A Ti-on-Mg substitution adjacent to an Al-on-Mg substitution in periclase (magnesia) (charge +1, spin 1, about C2v symmetry, nucleus: Ti with 6 O at 2.14 to 2.17 Å, part of the defect and with the most spin) was studied in DD-PBE0 on HSE06 geometries (remark: transition-metal guests' couplings missed their lab check; the orbital term is left out, and may be large), where its ⁴⁷Ti anisotropic hyperfine coupling b (A∥ = a + 2b) equals -6.11 MHz.